Computed values

## Mg$_2$HfZr$_3$N$_6$(010) surface in C2/m, No. 12, 9.5 Å film
PBEsol results
surface energy σ: 2.51 J m⁻²

## GdFeO3-type YVO$_3$(001) surface, 7.8 Å film
r²SCAN results
surface energy σ: 1.65 J m⁻²

## Nb$_2$Se$_3$ in P3m1, No. 156, two-dimensional (2D) nanosheet, 3 layers
rMS-RPBEl results
remark: doubtful
work function: 5.04 eV

## Sb4Te3 in R-3m, Mg substituting for Sb (6-fold site), 1 in 16
PET-OMAD-S (machine-learned potential) results
substitution energy: -1.37 eV

## chalcopyrite ZnSnAs$_2$ in I-42d, No. 122, titanium dopant on a tin site, 25% Ti
HSE06 results
theoretical maximum gap around the Fermi energy: 1.183 eV
theoretical HOMO-LUMO gap: 1.183 eV
experiment: undoped ZnSnAs2 (I-42d): band gap = 0.7 eV

## Ag$_2$BrCl$_3$ in Pm, No. 6
r2SCAN+D3(BJ) results
average spacing between neighboring layers: 5.645 angstrom

## Ti4VPd3 in P4/mmm, (110) surface, 4.1 Å film
PBEsol results
magnetization M: 0.19 Bohr magnetons per atom

## Nb$_3$WTe$_8$, two-dimensional (2D) nanosheet
PBEsol results
formation energy: -0.32 eV atom⁻¹

## BaAgI$_3$ in C2/m, No. 12
r2SCAN+D4 results
atomic volume: 40.8 Å³/atom

## Cs$_2$KI$_3$, slab model of the (11-20) surface, about 10 Å thick ({110} on the underlying cubic axes), with Tl for the outermost Cs
HSEsol results
electron affinity: 2.23 eV

## CdHg$_3$STe$_3$ in R3m, No. 160, copper dopant on a cadmium site, 1 in 4
r²SCAN results
unit-cell edge length a: 8.974 angstrom
c: 11.03 angstrom
avg. dopant–NN distance (4 neighbors): 2.514 angstrom
relative variation of the volume per atom: -2.430 %

## Ga$_4$Se$_3$Te$_3$(010) surface in Cm, No. 8, 6.1 Å film
HSE06 results
theoretical direct gap E$_g$,dir: 2.234 eV

## CrSCl in Pmmn, sheet, 1 layer
HSE12 results
E$_{vac}$ − E$_{VBM}$: 7.67 eV

## Au$_4$ZnCdSi$_2$Se$_8$ in Pm, No. 6
PBEsol results
energy relative to the composition-weighted average of Au$_2$CdSiSe$_4$ and Au$_2$ZnSiSe$_4$ in their Pmn21 forms: 1.308 meV/atom

## CdI2-type ZrTe$_2$, iron dopant on a zirconium site, 1 in 9
r2SCAN+rVV10 results
substitution energy: 3.77 eV

## Ge4SSeTe2 in R3m, neutral Te vacancy (site 1 of 2), 32-atom cell, from the pure elements
rev-vdW-DF2 results
remark: doubtful: it includes the strain energy of another functional's geometry
ΔE$_f$: 2.71 eV

## CaCo$_3$V$_4$O$_{12}$ in Im-3, No. 204, neutral cobalt on the vanadium site, 40-atom cell, from the pure elements
LDA results
remark: doubtful: it includes the strain energy of another functional's geometry
ΔE$_f$: 4.24 eV

## TaRu$_3$Si$_2$ in P4/mmm, No. 123, neutral tantalum on the ruthenium site (14-fold site), 24-atom cell, from the pure elements
HSE06 results
remark: doubtful: it includes the strain energy of another functional's geometry
ΔE$_f$: 2.44 eV

## Sc$_2$ZrO(11-20) surface in P6$_3$/mmc, No. 194, 7.9 Å film
PBEsol results
electronic density of states near the Fermi level (within about 0.2 eV): 0.970 states/eV per atom

## MgHgZn$_2$SeS$_3$ in Cm, No. 8
r²SCAN results
electron effective mass: 0.17 mₑ

## Rb5AgAs2 in R-3m
r2SCAN+rVV10+SOC results
atomic volume: 35.2 Å³/atom

## Ti$_{12}$FeCo$_3$ in C2/m, No. 12
EAM (force field) results
atomic volume: 16.0 Å³/atom

## MoCS in Cmc2$_1$, No. 36
r2SCAN-L results
remark: doubtful: it includes the strain energy of another functional's geometry
formation energy: 0.28 eV atom⁻¹

## B20 PtAl
MEAM (force field) results
atomic volume: 14.5 Å³/atom